CsCl-type ZnSc, r2SCAN structure
functional: HSE06 + Boltzmann transport with a constant relaxation time
remark: the same calculation in r2SCAN missed its lab check on Hall coefficients for a constant mean free path; the mean Hall coefficient's sign depends on the scattering that is assumed
normal Hall coefficient at 295 K (low field, negative for n-type conduction): 1.13 ×10⁻¹⁰ m³/C

freestanding (111)-oriented Hf0.5Zr0.5O2 thin film 5 cation layers thick, cut from the ferroelectric orthorhombic Pca2_1 phase, polar axis c, Hf and Zr in alternate planes, with 2 × (O replaced by 2 F) on each face per 45 Å² cell
functional: r2SCAN+rVV10
remark: not checked against measurements
average M–O_4c bond length on the negative polar face: 2.19 Å
Bader charge averaged over O atoms bound to 4 cations on the face with negative polarization charge: -1.35 e